r2SCAN+rVV10 gives the Mn_4 cluster on Ru(0001) with a 1/4 ML (2×2) O overlayer in hcp hollow sites (lowest flat-lying form) (remark: the slab's magnetism may be an artefact) a shortest Mn-Mn distance within the cluster of 2.63 Å, a shortest distance to a surface O atom of 1.92 Å, a net Bader charge on the cluster of 2.28 e, a net Hirshfeld spin moment on the cluster of 0.8 μB and an adhesion energy against the free cluster frozen in this shape (positive if bound) of 10.43 eV.